DFT results

DFT (r2SCAN) gives a dilute Au solute in Cr in Im-3m (remark: it replaces Cr) a ΔH_sol (elemental solute reference) of 0.84 eV, a ΔH_sol at saturation of 1.13 eV, a misfit volume ΔV of 10.2 Å³ per solute atom and a solute magnetic moment of 0.3 μ_B. DFT (r2SCAN) predicts that tellurium dissolved at low concentration in V₂C in #164 (remark: it replaces V; with a chemical potential of -0.28 eV for the replaced atom) has a ΔH_sol (elemental solute reference) of 4.30 eV.